At the PBEsol+DMFT level, Ni₇Fe₂Mn₅ (P4/mmm) shows a calculated band gap of 0.00 eV.
According to r2SCAN, ordered Ba₀.₅Sr₀.₅GeSe₂ (P2/m) (on the lattice of BaSrSn2Se4) has a Θ_D (elastic) of 239.2 K.
According to r2SCAN+D3(BJ), Mo₂WS₆ (P6̄m2) has a V/N of 18.4 Å^3/atom.
At the HSE06 level, AgKCl₃ (R3̄c) (remark: doubtful: the run may have ended in a false, metastable or unconverged electronic or spin state) shows a density of states within about 0.2 eV of the Fermi energy of 0.222 states/eV per atom.